WGe₂SiO₈ (Immm, no. 71) by PET-MAD-S 1.6 (machine-learned potential) => bulk modulus 247 GPa
lanthanum copper oxytelluride (P4/nmm, no. 129) by GGA-PBE => volume 20.7 Å³ per atom
ordered MoS₁.₅Se₀.₅, 2D slab, strained +0.5% along both in-plane axes by GGA-PBE (remark: doubtful) => electron affinity 4.47 eV
Pd3Sn2Sb2 (Cm) by GGA-PBEsol => formation energy -0.45 eV per atom